When rhombohedral FePtNi2 (R-3m) is calculated with EAM (force field), the elastic constant C44 is 50.02 GPa, the Poisson's ratio (Hill average) is 0.355, the longitudinal speed of sound in a polycrystal is 4.251 km/s, the transverse speed of sound in a polycrystal is 2.013 km/s and the elastic Debye temperature is 295.0 K.